First-principles data

monoclinic ZrO2 [P21/c], Ga on Zr's site next to Ti on Zr's site, charge 0, spin 1/2, about C1 symmetry, nucleus: Zr with 7 O at 2.05 to 2.23 Å, 2.15 Å from the atom with the most spin by DFT-HSE06 (remark: not checked against measurements; a lower, rearranged state exists) => quadrupole interaction constant eQV_zz/h for zirconium-91 -31.8 MHz, electric field gradient asymmetry parameter 0.38